First-principles data

Ca$_{2}$Ga$_{3}$Ge (calcium gallium germanide) (#8) | DFT (r2SCAN) | Ca 3d PDOS at E$_{F}$ (states/eV/Ca atom) 0.34 | Ga 4s PDOS at E$_{F}$ (states/eV/Ga atom) 0.065 | Ga 4p PDOS at E$_{F}$ (states/eV/Ga atom) 0.24 | Ge 4s PDOS at E$_{F}$ (states/eV/Ge atom) 0.065 | Ge 4p PDOS at E$_{F}$ (states/eV/Ge atom) 0.25
Ba$_{2}$Ag$_{4}$SbAs$_{3}$ (#115) | DFT (r2SCAN) | Ba 5d PDOS at E$_{F}$ (states/eV/Ba atom) 0.18 | Ag 4d PDOS at E$_{F}$ (states/eV/Ag atom) 0.10 | Sb 5s PDOS at E$_{F}$ (states/eV/Sb atom) 0.043 | Sb 5p PDOS at E$_{F}$ (states/eV/Sb atom) 0.51 | As 4s PDOS at E$_{F}$ (states/eV/As atom) 0.020 | As 4p PDOS at E$_{F}$ (states/eV/As atom) 0.53
Y$_{3}$Pt$_{2}$Sn$_{4}$ intermetallic (#12) | DFT (r2SCAN) | Y 4d PDOS at E$_{F}$ (states/eV/Y atom) 0.55 | Pt 5d PDOS at E$_{F}$ (states/eV/Pt atom) 0.19 | Sn 5s PDOS at E$_{F}$ (states/eV/Sn atom) 0.020 | Sn 5p PDOS at E$_{F}$ (states/eV/Sn atom) 0.34
Zr3AlGe5 (Amm2) | DFT (r2SCAN) | Zr 4d PDOS at E$_{F}$ (states/eV/Zr atom) 0.44 | Al 3p PDOS at E$_{F}$ (states/eV/Al atom) 0.13 | Ge 4s PDOS at E$_{F}$ (states/eV/Ge atom) 0.012 | Ge 4p PDOS at E$_{F}$ (states/eV/Ge atom) 0.12
TaCo$_{5}$ intermetallic (#65) | DFT (r2SCAN) | Ta 5d PDOS at E$_{F}$ (states/eV/Ta atom) 0.28 | Co 3d PDOS at E$_{F}$ (states/eV/Co atom) 0.57
Sr$_{3}$Al$_{2}$Sb$_{4}$ (strontium aluminum antimonide) (#12) | r2SCAN+rVV10 | Sr 4d PDOS at E$_{F}$ (states/eV/Sr atom) 0.032 | Al 3p PDOS at E$_{F}$ (states/eV/Al atom) 0.051 | Sb 5s PDOS at E$_{F}$ (states/eV/Sb atom) 0.006 | Sb 5p PDOS at E$_{F}$ (states/eV/Sb atom) 0.050
CaMg$_{4}$Ga$_{2}$ intermetallic (#65) | DFT (r2SCAN) | Ca 3d PDOS at E$_{F}$ (states/eV/Ca atom) 0.33 | Ga 4s PDOS at E$_{F}$ (states/eV/Ga atom) 0.056 | Ga 4p PDOS at E$_{F}$ (states/eV/Ga atom) 0.52
Cs$_{3}$In$_{2}$H$_{4}$ (cesium indium hydride) (#15) | r2SCAN+rVV10 | In 5s PDOS at E$_{F}$ (states/eV/In atom) 0.073 | In 5p PDOS at E$_{F}$ (states/eV/In atom) 0.60 | H 1s PDOS at E$_{F}$ (states/eV/H atom) 0.009
Mg$_{2}$Co$_{3}$Ga$_{5}$ intermetallic (#15) | DFT (r2SCAN) | Co 3d PDOS at E$_{F}$ (states/eV/Co atom) 0.73 | Ga 4s PDOS at E$_{F}$ (states/eV/Ga atom) 0.037 | Ga 4p PDOS at E$_{F}$ (states/eV/Ga atom) 0.21
Zr$_{6}$Os$_{7}$Ga$_{16}$ intermetallic (#225) | DFT (r2SCAN) | Zr 4d PDOS at E$_{F}$ (states/eV/Zr atom) 0.67 | Os 5d PDOS at E$_{F}$ (states/eV/Os atom) 0.55 | Ga 4s PDOS at E$_{F}$ (states/eV/Ga atom) 0.043 | Ga 4p PDOS at E$_{F}$ (states/eV/Ga atom) 0.16
LuZn$_{12}$ intermetallic (#139) | DFT (r2SCAN) | Lu 5d PDOS at E$_{F}$ (states/eV/Lu atom) 0.54 | Lu 4f PDOS at E$_{F}$ (states/eV/Lu atom) 0.001 | Zn 3d PDOS at E$_{F}$ (states/eV/Zn atom) 0.005
SrCa$_{5}$Ag$_{6}$ intermetallic (#10) | DFT (r2SCAN) | Sr 4d PDOS at E$_{F}$ (states/eV/Sr atom) 1.23 | Ca 3d PDOS at E$_{F}$ (states/eV/Ca atom) 0.86 | Ag 4d PDOS at E$_{F}$ (states/eV/Ag atom) 0.033